Calculated properties

crystal	symmetry	case	theory	remark	result
Mg₂Ni₃Pt	R3̄m	neutral magnesium-site vacancy (V_Mg)	r2SCAN	-	change of the net moment by a vacancy 1.13 μB
AuBi₄Te₂	R3m	-	r2SCAN+D4	-	net magnetic moment 0.00 μB/atom
thenardite-type Cd₂SiO₄	-	-	HSE06	-	computed band gap 3.22 eV
ThCuBe	P6₃/mmc	-	r2SCAN	-	computed band gap 0.00 eV
Ge3SiO8	P21/c	-	HSEsol	-	volume 8.7 Å³/atom
MgBeTe2	I-42d	-	a search for surface states (r2SCAN+rVV10)	may differ on a face or cut of like energy	computed part of the gap that surface states fill 0.00 eV; computed reach of filled surface states into the gap 0.00 eV; computed reach of empty surface states into the gap 0.00 eV
CaMg2Zn12GeF32	C2	(110) surface	r2SCAN+rVV10	-	surface energy 0.65 J/m2
Ni2Zn3Sn	Fd-3m	(100) surface	RPBE	relaxed again to a volume 9% larger than its try's	adsorption energy of H by RPBE -0.34 eV